First-principles data

The reaction [C5H7O2]* + Mo(MeCp)(CO)2(NO) → [C5H7O2]Mo(MeCp)(CO)(NO)* + CO (Mo(MeCp)(CO)2(NO) = dicarbonyl(methylcyclopentadienyl)(nitrosyl)molybdenum) at a full inhibitor layer of acetylacetone (enol) (bound by Hacac → C5H7O2* + ½ H2; 3.4 per nm²) on pristine (100) surface of TiN (in-plane cell area 1.78 nm², pressure of the gas 10 Pa) was studied in transition-state theory on r2SCAN+rVV10 (remark: not checked against measurements; from a constrained structure, not a true saddle; its electronic state is in doubt; with estimated vibrations), where its log10 of the forward prefactor in s⁻¹ at 250 °C, with the adsorbed state as the initial state equals 10.5 and its base-10 logarithm of the unimolecular rate constant from the adsorbed state in s⁻¹ at 250 °C equals -25.2.